## HfZrSn in P4/nmm, (100) slab, film 8.2 angstroms in thickness
r2SCAN meta-GGA results
D(E) averaged from about 0.2 eV below to about 0.2 eV above E_F: 1.134 states/eV per atom

## Mn3P, slab cut parallel to the (001) plane, roughly 9 angstroms thick
r2SCAN meta-GGA results
remark: not the ground state
D(E) averaged from about 0.2 eV below to about 0.2 eV above E_F: 0.697 states/eV per atom
DOS spin polarization near E_F: -10.55 %
highest spin moment of any atom: 3.974 Bohr magnetons

## Fe3PtNi2 in P4/mmm, (110) surface, 5.5 Å film
DFT-LDA results
D(E) averaged from about 0.2 eV below to about 0.2 eV above E_F: 1.108 states/eV per atom
highest spin moment of any atom: 3.134 Bohr magnetons

## Ti4In3, slab cut parallel to the (0001) plane, t_film ≈ 12 Å, surface ∥ parent {0001}_hex
DFT (PBEsol) results
D(E) averaged from about 0.2 eV below to about 0.2 eV above E_F: 1.329 states/eV per atom